Simulation summary

Task: estimate the transition-state theory on rev-vdW-DF2//r2SCAN+rVV10 (no better than guessing on published processes) result for the initial uptake of (ethylcyclopentadienyl)(pyrrolyl)ruthenium with no inhibitor on native tungsten oxide, modeled as amorphous WO3 with 4.1 OH groups per nm², relative to amorphous SiO2 with 4.1 OH groups per nm² (10 Pa precursor partial pressure) (remark: this method missed its lab check on sticking probabilities; first steps on ideal surfaces, not a film's selectivity; one patch of a glass that a learned potential made; the limits are for a further step that takes 1 s or no time; the slab has a lower form; this approach missed its lab check on selectivity; uptake on SiO2 is rough).
Answer: lower end of the estimated range of log10 of the oxidised W versus SiO2 uptake-rate ratio at 150 °C 0.0 and upper bound of the log10 uptake-rate ratio of oxidised W to SiO2 at 150 °C 6.9